First-principles data

We ran PET-OMat on V3GeC2 (P6_3/mmc, no. 194) (temperature: 1600) and found that its maximum minus minimum axial CTE (300–1600 K, uMLIP MD) is 6.4 ppm/°C.